Relaxed structures from a DFT study of Al(CH3)2Cl adsorbed on Al/Ni-terminated NiAl(110) precovered with 3.2 CH2CHCH2 per nm²

They can include metastable forms and reference structures, such as a clean host or a free molecule. Learned potentials proposed many of the starting structures, and made any amorphous part.

A slab (Al33C11ClH21Ni32), relaxed in rev-vdW-DF2 with the first 32 atoms held:
98
Lattice="9.9787 0 0 -3.3262 9.408 0 0 0 25" pbc="T T F"
Ni 0 0 6
Al 2.495 0 6
Ni 4.989 0 6
Al 7.484 0 6
Al -0.832 2.352 6
Ni 1.663 2.352 6
Al 4.158 2.352 6
Ni 6.652 2.352 6
Ni -1.663 4.704 6
Al 0.832 4.704 6
Ni 3.326 4.704 6
Al 5.821 4.704 6
Al -2.495 7.056 6
Ni 0 7.056 6
Al 2.495 7.056 6
Ni 4.989 7.056 6
Al 0.832 1.176 8.037
Ni 3.326 1.176 8.037
Al 5.821 1.176 8.037
Ni 8.316 1.176 8.037
Ni 0 3.528 8.037
Al 2.495 3.528 8.037
Ni 4.989 3.528 8.037
Al 7.484 3.528 8.037
Al -0.832 5.88 8.037
Ni 1.663 5.88 8.037
Al 4.158 5.88 8.037
Ni 6.653 5.88 8.037
Ni -1.663 8.232 8.037
Al 0.832 8.232 8.037
Ni 3.326 8.232 8.037
Al 5.821 8.232 8.037
Ni 4.966 0.002 9.994
Al 7.498 0.01 10.026
Ni 1.641 2.373 10.035
Ni -1.663 4.703 10.002
Al -2.462 7.087 10.045
Ni 0.028 7.06 10.041
Ni 0.018 0.026 10.062
Ni 6.642 2.338 10.109
Al 9.119 2.338 10.058
Al 4.151 2.368 10.061
Al 0.847 4.708 10.084
Al 5.809 4.676 10.092
Al 2.492 7.018 10.091
Ni 5 6.99 10.089
Al -0.837 9.396 10.076
Ni 3.335 4.721 10.194
Ni 3.361 8.26 11.903
Al 0.879 1.205 12.038
Ni 3.35 1.196 12.049
Ni -0.104 3.484 12.043
Al 7.476 3.588 12.043
Al -0.799 5.866 11.98
Ni 6.78 5.901 12.013
Al 5.827 8.227 11.967
Al 5.809 1.093 12.073
Ni 4.987 3.422 12.123
Al 2.438 3.488 12.105
Al 0.837 8.261 12.07
Ni 8.325 1.063 12.198
Ni 1.6 5.881 12.222
Al 4.249 5.877 12.222
Ni -1.698 8.327 12.243
C -1.014 3.237 13.906
C 7.263 6.075 13.976
C 9.056 1.777 14.079
C 7.195 7.534 14.059
C 7.911 0.968 14.228
C 2.476 5.667 14.224
C 1.217 6.297 14.232
C 3.749 6.39 14.17
H 7.968 3.584 14.252
H 3.61 7.474 14.311
H 6.199 7.963 14.259
C -1.661 8.354 14.301
H 0.05 1.381 14.396
H -1.756 5.708 14.373
H 6.976 1.458 14.514
Al 3.729 1.631 14.472
H -0.272 3.808 14.482
H 2.533 4.612 14.513
H 6.45 5.547 14.487
H 1.199 7.353 14.51
Cl 5.232 3.416 14.57
H 0.362 5.726 14.605
H 4.694 9.37 14.637
H -0.757 7.878 14.682
H -1.828 9.355 14.696
H 4.509 5.995 14.858
H 2.199 9.137 15.112
H 1.475 2.964 15.19
C 4.711 0.294 15.587
C 2.256 2.333 15.637
H 0.687 8.977 16.038
H 1.747 1.506 16.162
H 5.155 0.864 16.424
H 2.752 2.935 16.419

A slab (Al33C11ClH21Ni32), relaxed in rev-vdW-DF2 with the first 32 atoms held:
98
Lattice="9.9787 0 0 -3.3262 9.408 0 0 0 25" pbc="T T F"
Ni 0 0 6
Al 2.495 0 6
Ni 4.989 0 6
Al 7.484 0 6
Al -0.832 2.352 6
Ni 1.663 2.352 6
Al 4.158 2.352 6
Ni 6.652 2.352 6
Ni -1.663 4.704 6
Al 0.832 4.704 6
Ni 3.326 4.704 6
Al 5.821 4.704 6
Al -2.495 7.056 6
Ni 0 7.056 6
Al 2.495 7.056 6
Ni 4.989 7.056 6
Al 0.832 1.176 8.037
Ni 3.326 1.176 8.037
Al 5.821 1.176 8.037
Ni 8.316 1.176 8.037
Ni 0 3.528 8.037
Al 2.495 3.528 8.037
Ni 4.989 3.528 8.037
Al 7.484 3.528 8.037
Al -0.832 5.88 8.037
Ni 1.663 5.88 8.037
Al 4.158 5.88 8.037
Ni 6.653 5.88 8.037
Ni -1.663 8.232 8.037
Al 0.832 8.232 8.037
Ni 3.326 8.232 8.037
Al 5.821 8.232 8.037
Ni 4.981 0.004 9.987
Al 9.133 2.324 10.037
Ni 1.652 2.377 10.037
Ni -1.629 4.707 10.028
Al 4.19 9.406 10.009
Ni 0.04 0.018 10.062
Ni 6.65 2.313 10.077
Al 4.163 2.377 10.056
Al 0.851 4.711 10.102
Al 5.815 4.673 10.073
Ni -0.002 7.039 10.121
Al 2.481 7.017 10.089
Ni 4.99 7 10.059
Al -2.456 7.066 10.058
Al -0.815 9.398 10.07
Ni 3.334 4.727 10.194
Ni 3.382 8.256 11.883
Al 0.913 1.187 12.045
Ni 3.399 1.213 12.038
Ni -0.073 3.426 12.02
Al 7.497 3.528 11.985
Ni 6.717 5.84 11.962
Al 5.864 8.202 11.96
Ni 8.33 1.048 12.145
Al 5.828 1.093 12.06
Ni 5.032 3.442 12.121
Al 2.465 3.479 12.108
Al -0.799 5.822 12.115
Al 0.873 8.262 12.078
Ni 1.657 5.863 12.22
Al 4.261 5.893 12.229
Ni -1.664 8.346 12.188
C -1.084 3.205 13.84
H 6.87 6.016 13.893
C -1.988 6.112 13.851
C 8.969 1.757 14.04
H 7.889 3.569 14.147
C -1.574 7.494 14.113
C -2.485 8.561 14.113
C 7.821 0.944 14.156
C 3.897 6.366 14.228
C 2.65 5.617 14.269
C 1.371 6.201 14.259
H 6.435 8.321 14.295
H -0.054 1.381 14.403
H 6.881 1.433 14.431
Al 3.736 1.647 14.449
H -0.349 3.776 14.424
H 3.75 7.444 14.389
H 2.735 4.554 14.511
H 1.172 0.07 14.601
Cl 5.287 3.411 14.582
H -1.593 5.391 14.576
H 0.544 5.591 14.627
H 1.325 7.25 14.557
H -0.603 7.655 14.579
H 4.601 9.35 14.575
H 4.7 5.952 14.848
H 1.461 2.977 15.123
H 2.152 9.124 15.141
C 4.632 0.264 15.579
C 2.238 2.352 15.585
H 0.571 8.93 15.938
H 1.728 1.511 16.088
H 2.704 2.95 16.389
H 5.008 0.785 16.478

A slab (Al33C11ClH21Ni32), relaxed in rev-vdW-DF2 with the first 32 atoms held:
98
Lattice="9.9787 0 0 -3.3262 9.408 0 0 0 25" pbc="T T F"
Ni 0 0 6
Al 2.495 0 6
Ni 4.989 0 6
Al 7.484 0 6
Al -0.832 2.352 6
Ni 1.663 2.352 6
Al 4.158 2.352 6
Ni 6.652 2.352 6
Ni -1.663 4.704 6
Al 0.832 4.704 6
Ni 3.326 4.704 6
Al 5.821 4.704 6
Al -2.495 7.056 6
Ni 0 7.056 6
Al 2.495 7.056 6
Ni 4.989 7.056 6
Al 0.832 1.176 8.037
Ni 3.326 1.176 8.037
Al 5.821 1.176 8.037
Ni 8.316 1.176 8.037
Ni 0 3.528 8.037
Al 2.495 3.528 8.037
Ni 4.989 3.528 8.037
Al 7.484 3.528 8.037
Al -0.832 5.88 8.037
Ni 1.663 5.88 8.037
Al 4.158 5.88 8.037
Ni 6.653 5.88 8.037
Ni -1.663 8.232 8.037
Al 0.832 8.232 8.037
Ni 3.326 8.232 8.037
Al 5.821 8.232 8.037
Ni -1.643 4.683 10.011
Al 5.822 4.7 10.005
Al 7.468 7.075 10.03
Ni 4.972 0.013 10.06
Al 7.47 0.039 10.072
Ni 9.961 0.018 10.066
Al -0.819 2.363 10.092
Ni 1.707 2.357 10.071
Al 4.179 2.362 10.065
Ni 6.669 2.354 10.112
Al 0.856 4.709 10.091
Ni 3.338 4.737 10.099
Ni -0.008 7.044 10.059
Al 2.462 7.042 10.089
Ni 4.924 7.034 10.062
Al -0.861 9.375 10.052
Ni 6.611 5.856 11.912
Ni 3.285 1.101 12.009
Al 0.822 1.219 12.028
Ni 5.075 3.635 12.04
Al -0.915 5.891 12.006
Al 0.801 8.226 12.045
Al 5.743 8.22 11.987
Ni 3.262 8.271 11.984
Al 5.744 1.233 12.126
Al 2.61 3.501 12.069
Ni 0.07 3.58 12.127
Al 7.514 3.558 12.109
Ni 8.419 1.206 12.202
Ni 1.595 5.892 12.237
Ni -1.876 8.196 12.184
Al 4.142 5.922 12.251
C 3.31 0.063 13.851
C 6.376 0.244 13.881
H 3.369 8.585 13.968
C -1.439 9.158 14.035
C 7.504 1.147 14.13
C 0.613 3.681 14.11
C 8.832 0.712 14.2
C 1.595 4.768 14.151
C -1.952 7.856 14.209
H 0.621 8.644 14.227
H 1.261 0.593 14.341
C 1.278 6.139 14.269
H 3.635 0.973 14.369
Al 5.543 4.171 14.438
H 2.626 4.489 14.4
H 5.674 9.063 14.426
H 7.27 2.143 14.513
H 1.036 2.754 14.522
H -1.276 7.064 14.526
H 5.538 0.4 14.572
H -0.334 3.916 14.609
H 0.259 6.372 14.581
H 7.019 7.709 14.599
H -0.436 1.398 14.659
Cl 4.571 6.316 14.724
H 2.037 6.796 14.696
H 7.984 5.133 14.92
H 3.412 2.773 15.347
C 7.234 4.532 15.452
C 4.421 3.067 15.672
H 7.74 3.638 15.855
H 4.96 2.145 15.954
H 6.908 5.122 16.328
H 4.307 3.658 16.599

A slab (Al33C11ClH21Ni32), relaxed in rev-vdW-DF2 with the first 32 atoms held:
98
Lattice="9.9787 0 0 -3.3262 9.408 0 0 0 25" pbc="T T F"
Ni 0 0 6
Al 2.495 0 6
Ni 4.989 0 6
Al 7.484 0 6
Al -0.832 2.352 6
Ni 1.663 2.352 6
Al 4.158 2.352 6
Ni 6.652 2.352 6
Ni -1.663 4.704 6
Al 0.832 4.704 6
Ni 3.326 4.704 6
Al 5.821 4.704 6
Al -2.495 7.056 6
Ni 0 7.056 6
Al 2.495 7.056 6
Ni 4.989 7.056 6
Al 0.832 1.176 8.037
Ni 3.326 1.176 8.037
Al 5.821 1.176 8.037
Ni 8.316 1.176 8.037
Ni 0 3.528 8.037
Al 2.495 3.528 8.037
Ni 4.989 3.528 8.037
Al 7.484 3.528 8.037
Al -0.832 5.88 8.037
Ni 1.663 5.88 8.037
Al 4.158 5.88 8.037
Ni 6.653 5.88 8.037
Ni -1.663 8.232 8.037
Al 0.832 8.232 8.037
Ni 3.326 8.232 8.037
Al 5.821 8.232 8.037
Ni 4.979 0.016 10.013
Ni 1.676 2.343 10.028
Ni 6.659 2.337 10.03
Al 5.787 4.686 10.029
Ni 4.97 7.092 10
Ni -3.32 9.391 10.038
Al 7.495 0.023 10.073
Al 9.131 2.33 10.071
Al 4.162 2.385 10.068
Ni -1.641 4.704 10.111
Al 0.824 4.718 10.101
Ni 3.325 4.733 10.093
Al -2.478 7.069 10.085
Al 2.465 7.067 10.056
Al -0.828 9.39 10.07
Ni -0.038 7.033 10.194
Ni 6.578 5.85 11.895
Al 5.794 1.149 12.011
Al 0.855 1.159 11.986
Al 7.377 3.542 12.009
Al 2.426 3.574 12.024
Ni 3.34 1.238 12.055
Ni 0.014 3.398 12.084
Ni 1.71 5.961 12.106
Al 4.182 5.978 12.063
Al 0.831 8.309 12.085
Ni 3.29 8.252 12.052
Al 5.773 8.253 12.066
Ni 8.202 1.218 12.238
Ni 4.91 3.613 12.23
Al -0.841 5.801 12.228
Ni -1.72 8.295 12.18
C 3.615 1.517 14.043
C 8.675 2.57 14.111
C 0.092 2.966 14.069
C 3.841 2.961 14.083
C -1.431 6.138 14.182
C -1.25 7.596 14.185
C -2.32 8.514 14.161
C 8.21 1.245 14.298
H 7.957 3.388 14.286
H 2.973 3.601 14.315
C 5.115 3.554 14.274
H 4.466 0.955 14.441
H 7.499 5.85 14.354
H 6.676 8.127 14.436
H 1.19 0.116 14.535
H 0.769 2.193 14.464
H 0.315 3.926 14.542
Cl 1.85 5.788 14.546
Al 3.124 7.728 14.499
H -0.26 7.962 14.481
H 2.704 1.205 14.568
H 5.913 2.898 14.635
H 8.914 0.516 14.702
H 7.195 1.12 14.677
H 5.154 4.566 14.676
H -0.761 5.615 14.877
H 5.518 6.537 14.943
C 4.745 7.093 15.491
H 1.033 8.795 15.825
C 2.128 8.756 15.899
H 5.238 7.925 16.023
H 5.809 0.37 16.111
H 4.345 6.42 16.271
H 2.357 8.157 16.8

A slab (Al33C11ClH21Ni32), relaxed in rev-vdW-DF2 with the first 32 atoms held:
98
Lattice="9.9787 0 0 -3.3262 9.408 0 0 0 25" pbc="T T F"
Ni 0 0 6
Al 2.495 0 6
Ni 4.989 0 6
Al 7.484 0 6
Al -0.832 2.352 6
Ni 1.663 2.352 6
Al 4.158 2.352 6
Ni 6.652 2.352 6
Ni -1.663 4.704 6
Al 0.832 4.704 6
Ni 3.326 4.704 6
Al 5.821 4.704 6
Al -2.495 7.056 6
Ni 0 7.056 6
Al 2.495 7.056 6
Ni 4.989 7.056 6
Al 0.832 1.176 8.037
Ni 3.326 1.176 8.037
Al 5.821 1.176 8.037
Ni 8.316 1.176 8.037
Ni 0 3.528 8.037
Al 2.495 3.528 8.037
Ni 4.989 3.528 8.037
Al 7.484 3.528 8.037
Al -0.832 5.88 8.037
Ni 1.663 5.88 8.037
Al 4.158 5.88 8.037
Ni 6.653 5.88 8.037
Ni -1.663 8.232 8.037
Al 0.832 8.232 8.037
Ni 3.326 8.232 8.037
Al 5.821 8.232 8.037
Ni 6.657 2.343 10.036
Al 4.152 2.352 10.008
Al 0.781 4.675 10.018
Al 5.791 4.739 10.041
Al 7.449 7.034 10.049
Ni 0.032 0.008 10.062
Al 2.507 0.021 10.082
Ni 4.979 0 10.143
Al 7.481 0.029 10.104
Al 9.145 2.345 10.099
Ni 1.668 2.385 10.056
Ni 3.271 4.677 10.064
Ni 8.289 4.697 10.062
Ni -0.008 7.094 10.057
Al 2.488 7.105 10.067
Ni 4.973 7.086 10.083
Ni 1.566 5.843 11.846
Ni 4.915 3.536 11.926
Al 7.367 3.576 12.02
Al -0.854 5.912 12.021
Al 4.05 5.9 12.031
Ni -1.742 8.174 12.005
Al 5.787 8.318 12.029
Al 0.919 1.178 12.052
Al 5.792 1.222 12.103
Ni 3.358 1.349 12.051
Ni -0.097 3.594 12.131
Ni 8.346 1.261 12.23
Ni 6.45 5.874 12.196
Ni 3.371 8.241 12.164
Al 0.728 8.311 12.209
Al 2.409 3.593 12.291
C -1.623 7.201 13.842
C 6.953 6.845 14.047
C -0.282 3.358 14.147
C 3.726 7.485 14.093
C 1.233 7.823 14.146
C 8.682 1.034 14.247
C 8.568 2.446 14.152
C 6.501 5.522 14.231
H -0.946 6.391 14.192
C 2.601 8.328 14.159
H 3.552 6.432 14.348
H 1.19 6.74 14.346
H 7.578 2.854 14.391
H 6.319 7.673 14.373
H -1.313 8.108 14.368
Al 3.692 1.891 14.486
H 7.248 4.786 14.537
H 4.648 7.876 14.515
H 2.738 9.35 14.516
H 9.659 0.65 14.558
H 0.629 2.921 14.566
H -0.478 4.327 14.624
H 5.508 5.338 14.645
H 7.845 0.507 14.702
Cl 2.857 4.117 14.702
H 0.572 8.365 14.834
H 1.514 0.454 15.188
H 5.859 3.116 15.329
C 5.296 2.222 15.63
C 2.373 0.946 15.663
H 6.014 1.407 15.801
H 2.883 0.196 16.291
H 1.971 1.709 16.353
H 4.856 2.452 16.618

A slab (Al33C11ClH21Ni32), relaxed in rev-vdW-DF2 with the first 32 atoms held:
98
Lattice="9.9787 0 0 -3.3262 9.408 0 0 0 25" pbc="T T F"
Ni 0 0 6
Al 2.495 0 6
Ni 4.989 0 6
Al 7.484 0 6
Al -0.832 2.352 6
Ni 1.663 2.352 6
Al 4.158 2.352 6
Ni 6.652 2.352 6
Ni -1.663 4.704 6
Al 0.832 4.704 6
Ni 3.326 4.704 6
Al 5.821 4.704 6
Al -2.495 7.056 6
Ni 0 7.056 6
Al 2.495 7.056 6
Ni 4.989 7.056 6
Al 0.832 1.176 8.037
Ni 3.326 1.176 8.037
Al 5.821 1.176 8.037
Ni 8.316 1.176 8.037
Ni 0 3.528 8.037
Al 2.495 3.528 8.037
Ni 4.989 3.528 8.037
Al 7.484 3.528 8.037
Al -0.832 5.88 8.037
Ni 1.663 5.88 8.037
Al 4.158 5.88 8.037
Ni 6.653 5.88 8.037
Ni -1.663 8.232 8.037
Al 0.832 8.232 8.037
Ni 3.326 8.232 8.037
Al 5.821 8.232 8.037
Al 7.495 0.02 10.042
Ni 6.649 2.338 10.042
Ni 1.675 2.37 10.038
Al 5.795 4.675 10.038
Al 2.475 7.064 10.013
Ni -3.32 9.402 10.04
Ni 1.615 9.406 10.013
Al 9.13 2.339 10.064
Al 4.148 2.377 10.069
Ni -1.62 4.717 10.12
Al 0.836 4.721 10.088
Ni 3.346 4.745 10.102
Ni -0.029 7.039 10.146
Ni 4.966 7.046 10.067
Al -2.474 7.076 10.079
Al -0.843 9.399 10.081
Ni 6.603 5.844 11.878
Ni 3.284 8.243 11.92
Al 5.786 1.126 11.979
Al 0.858 1.185 11.988
Al 7.403 3.537 12.011
Al 5.781 8.274 12.045
Ni 3.311 1.235 12.086
Ni 0.029 3.417 12.072
Al 2.436 3.642 12.058
Ni 1.74 6.016 12.06
Al 0.805 8.266 12.104
Ni 8.197 1.196 12.201
Ni 4.952 3.5 12.186
Al -0.775 5.811 12.25
Ni -1.748 8.306 12.19
Al 4.18 5.928 12.251
C -0.065 2.933 14.04
C 3.352 1.603 14.085
C 8.542 2.443 14.053
C 3.922 2.95 14.105
C 8.167 1.088 14.244
C 5.314 3.2 14.198
C -1.443 6.149 14.181
C -1.339 7.613 14.192
C -2.458 8.469 14.152
H 7.778 3.212 14.254
H 3.253 3.778 14.382
H 7.502 5.807 14.356
H 6.554 8.022 14.418
H 1 0.076 14.533
H 2.357 1.561 14.54
H 0.641 2.213 14.48
H 5.921 2.334 14.477
H 0.075 3.905 14.516
Al 2.185 6.58 14.485
H -0.388 8.044 14.517
H 3.998 0.858 14.56
H 7.165 0.87 14.614
H 8.912 0.406 14.652
H 5.632 4.139 14.651
Cl 4.566 6.404 14.657
H -0.76 5.656 14.885
H 2.253 9.209 14.924
C 2.011 8.301 15.491
H 1.803 4.143 15.71
C 1.74 5.223 15.892
H 1.034 8.45 15.978
H 0.747 5.423 16.331
H 2.754 8.221 16.305
H 2.477 5.458 16.68

A slab (Al33C11ClH21Ni32), relaxed in rev-vdW-DF2 with the first 32 atoms held:
98
Lattice="9.9787 0 0 -3.3262 9.408 0 0 0 27.5" pbc="T T F"
Ni 0 0 6
Al 2.495 0 6
Ni 4.989 0 6
Al 7.484 0 6
Al -0.832 2.352 6
Ni 1.663 2.352 6
Al 4.158 2.352 6
Ni 6.652 2.352 6
Ni -1.663 4.704 6
Al 0.832 4.704 6
Ni 3.326 4.704 6
Al 5.821 4.704 6
Al -2.495 7.056 6
Ni 0 7.056 6
Al 2.495 7.056 6
Ni 4.989 7.056 6
Al 0.832 1.176 8.037
Ni 3.326 1.176 8.037
Al 5.821 1.176 8.037
Ni 8.316 1.176 8.037
Ni 0 3.528 8.037
Al 2.495 3.528 8.037
Ni 4.989 3.528 8.037
Al 7.484 3.528 8.037
Al -0.832 5.88 8.037
Ni 1.663 5.88 8.037
Al 4.158 5.88 8.037
Ni 6.653 5.88 8.037
Ni -1.663 8.232 8.037
Al 0.832 8.232 8.037
Ni 3.326 8.232 8.037
Al 5.821 8.232 8.037
Al 2.508 0.011 10.047
Ni 9.959 0.024 10.007
Ni 1.679 2.346 10.033
Ni 6.678 2.351 10.049
Al 0.791 4.677 10.049
Ni -0.013 7.056 10.008
Al 7.473 7.075 10.007
Al -0.824 2.376 10.093
Al 4.159 2.355 10.087
Ni -1.66 4.711 10.059
Ni 3.33 4.723 10.104
Al 5.786 4.686 10.098
Ni 4.945 7.032 10.149
Al 2.508 7.081 10.101
Ni 1.66 9.4 10.051
Al 4.164 9.395 10.099
Ni 1.586 5.852 11.906
Ni 6.694 5.965 11.928
Al 0.846 1.135 12.01
Al 5.855 1.154 11.989
Al 2.42 3.552 12.027
Al 7.411 3.614 12.049
Ni -1.69 8.237 11.959
Ni 3.279 1.186 12.132
Ni 8.357 1.247 12.123
Al -0.858 5.952 12.133
Al 0.778 8.221 12.085
Al 5.835 8.275 12.08
Ni 4.97 3.391 12.229
Ni 3.255 8.291 12.225
Ni -0.045 3.571 12.262
Al 4.169 5.833 12.259
C 8.701 1.494 14.124
C 3.375 1.458 14.157
C 3.914 2.81 14.169
C 8.926 2.94 14.172
C 3.889 7.726 14.228
C 2.679 8.447 14.239
C 5.297 3.126 14.257
C 0.209 3.563 14.321
C 3.986 6.262 14.284
H 3.209 3.627 14.381
H 8.044 3.568 14.373
H 9.551 0.92 14.524
H 1.77 7.91 14.535
H 4.804 8.287 14.453
H 6.029 0.074 14.586
H 4.034 0.708 14.607
H 7.78 1.179 14.634
H 2.371 1.369 14.584
H 5.96 2.313 14.575
H 1.042 2.939 14.66
H 5.577 4.097 14.668
H 0.245 4.594 14.678
H 3.077 5.794 14.691
H 4.881 5.924 14.823
H -1.92 9.262 16.513
H 1.202 1.543 16.991
C 1.269 0.514 17.384
Cl 4.714 0.428 17.744
H 0.302 0.275 17.851
Al 2.771 0.362 18.62
C 2.707 0.158 20.558
H -0.161 8.611 20.862
H 1.68 0.181 20.952
H 3.283 0.952 21.056

A slab (Al32C9H15Ni32), relaxed in rev-vdW-DF2 with the first 32 atoms held:
88
Lattice="9.9787 0 0 -3.3262 9.408 0 0 0 25" pbc="T T F"
Ni 0 0 6
Al 2.495 0 6
Ni 4.989 0 6
Al 7.484 0 6
Al -0.832 2.352 6
Ni 1.663 2.352 6
Al 4.158 2.352 6
Ni 6.652 2.352 6
Ni -1.663 4.704 6
Al 0.832 4.704 6
Ni 3.326 4.704 6
Al 5.821 4.704 6
Al -2.495 7.056 6
Ni 0 7.056 6
Al 2.495 7.056 6
Ni 4.989 7.056 6
Al 0.832 1.176 8.037
Ni 3.326 1.176 8.037
Al 5.821 1.176 8.037
Ni 8.316 1.176 8.037
Ni 0 3.528 8.037
Al 2.495 3.528 8.037
Ni 4.989 3.528 8.037
Al 7.484 3.528 8.037
Al -0.832 5.88 8.037
Ni 1.663 5.88 8.037
Al 4.158 5.88 8.037
Ni 6.653 5.88 8.037
Ni -1.663 8.232 8.037
Al 0.832 8.232 8.037
Ni 3.326 8.232 8.037
Al 5.821 8.232 8.037
Ni 4.994 -0.001 10.009
Al 7.503 0.028 10.05
Al 4.139 2.347 10.005
Ni 6.644 2.326 10.033
Ni 1.626 2.375 10.019
Ni -1.647 4.7 10.013
Ni 0.011 0.006 10.065
Al 9.123 2.342 10.081
Al 0.853 4.705 10.106
Al 5.828 4.716 10.074
Al 2.487 7.022 10.103
Ni 4.994 7.019 10.089
Al -2.47 7.072 10.07
Ni 0.02 7.054 10.068
Al -0.833 9.385 10.067
Ni 3.34 4.739 10.159
Ni 4.955 3.428 11.924
Ni 3.355 8.272 11.915
Al 0.886 1.196 12.012
Ni 3.349 1.199 11.963
Al 7.401 3.56 12.008
Al -0.79 5.827 12.01
Al 5.807 8.24 12.003
Al 5.806 1.156 12.142
Ni -0.087 3.472 12.12
Al 2.481 3.49 12.089
Ni 6.802 5.908 12.096
Al 0.859 8.27 12.09
Ni 8.33 1.145 12.242
Ni -1.672 8.309 12.23
Ni 1.62 5.902 12.254
Al 4.261 5.859 12.263
C -0.543 3.209 14.094
C 7.295 6.194 14.059
C -2.629 7.66 14.112
C 9.193 1.762 14.161
C 7.914 1.169 14.281
C 2.457 5.406 14.253
C 3.87 5.798 14.295
C 1.371 6.297 14.302
H 6.396 8.169 14.331
C -1.438 8.409 14.273
H 0.084 1.138 14.41
H 2.244 4.345 14.441
H -1.755 5.746 14.448
H 8.568 3.777 14.467
H 1.832 0.033 14.623
H 7.074 1.812 14.566
H 0.357 3.523 14.639
H 6.442 5.755 14.588
H 0.408 5.908 14.642
H 1.58 7.328 14.607
H -0.549 7.885 14.626
H 7.835 0.147 14.654
H 4.035 6.789 14.745
H 4.51 5.035 14.758
